Task: estimate the r²SCAN result for Mn replacing Al in 2H-copper aluminum oxide (P63/mmc) (on 1 of 8 sublattice sites).
Answer: total magnetization of the cell 4 Bohr magnetons and maximum spin magnetic moment on a single atom 3.577 Bohr magnetons

Q: What does r2SCAN+D3(BJ) give for a neutral Ca self-interstitial in CaY2Se4 (P2/m) (calculated in a cell of 28 atoms) (remark: doubtful)?
A: The total magnetization of the cell is 0.000 Bohr magnetons.

Q: What does r²SCAN give for Au replacing Hg (site 4 of 4) in Hg4Zn2Se3Te3 (Pm) (on 1 of 8 sublattice sites) (remark: doubtful: the moment doesn't fit the electron count, so bands are partly filled on this k-mesh)?
A: The total magnetization of the cell is 0.630 Bohr magnetons and the maximum spin magnetic moment on a single atom is 0.100 Bohr magnetons.

Task: estimate the GGA-PBEsol result for Nb replacing Cu in delafossite YCuO2 (R-3m) (25% Nb doping).
Answer: total magnetization of the cell 2 Bohr magnetons